Calculated properties

a-InGaZnO₄ at a low density of 5.24 g/cm³, O atom (bonded to 2 Ga and 1 Zn; 2.80 Å from the defect) at an O vacancy holding one H (charge +1; as H on metal; the missing O was bonded to 2 In and 1 Ga; nearest metals Ga at 1.8 Å, In at 2.3 Å, In at 2.4 Å, Ga at 3.3 Å and In at 3.4 Å) by r2SCAN (remark: not checked against measurements; a learned potential made the glass; without the cell's charged background, about 0.2 eV higher per unit of positive charge; with the core hole its sign may differ) -> initial-state O 1s core-level binding energy shift relative to the O average in the defect-free film 0.10 eV, initial-state contribution to the O 1s binding energy shift, referenced to the same atom with no defect present 0.17 eV